| Formula | Space group | Functional | Formation energy per atom [eV/atom] |
|---|---|---|---|
| MgCuAg | P4/nmm | r2SCAN meta-GGA | -0.08 |
| Na₂SiS₃ | P2₁/c | r2SCAN meta-GGA | -1.19 |